CdTe (cadmium(II) telluride), Te vacancy defect neighboring Na on the Cd site, charge state -1
functional: DFT-r2SCAN
remark: such values missed their lab check, which had only other elements
initial-state Cd 3d core-level shift (CLS) in binding energy vs. pristine bulk, mean over 2 atoms 2.7 Å from the defect centre: -0.31 eV
initial-state ΔE_B(Te 3d), defective minus perfect crystal, for a single atom 3.7 Å from the defect centre (lower signed value of 2 site types there): -0.71 eV
mean Te 3d BE shift vs. defect-free bulk in the initial-state approximation (2 atoms 3.7 Å from the defect centre, higher-valued of 2 groups at this distance): -0.64 eV
Cd 3d E_B(defective) − E_B(pristine) in the initial-state picture for an atom 4.0 Å from the defect centre: 0.25 eV
initial-state Te 3d core-level shift (CLS) in binding energy vs. pristine bulk, mean over 2 atoms 4.4 Å from the defect centre: -0.26 eV
initial-state Te 3d core-level shift (CLS) in binding energy vs. pristine bulk, mean over 2 atoms 4.6 Å from the defect centre: -0.39 eV